Computed values

[r2SCAN with HSE06 band edges] Mg3(BO3)2 in Pnnm, Si on B's site, in the growth that favours it most: formation energy in the +1 charge state with the Fermi level at the valence band maximum = -2.76 eV, formation energy in the 0 charge state with the Fermi level at the valence band maximum = 2.77 eV, formation energy in the -1 charge state with the Fermi level at the valence band maximum = 7.84 eV
[r2SCAN with HSE06 band edges] SrB2S4 in P2_1/c, No. 14, Sr-site vacancy (VSr), growth conditions giving the lowest defect formation energy: formation energy in the +2 charge state with the Fermi level at the valence band maximum = 0.85 eV, formation energy in the +1 charge state with the Fermi level at the valence band maximum = 1.70 eV, formation energy in the 0 charge state with the Fermi level at the valence band maximum = 1.88 eV, formation energy in the -1 charge state with the Fermi level at the valence band maximum = 2.62 eV, formation energy in the -2 charge state with the Fermi level at the valence band maximum = 3.71 eV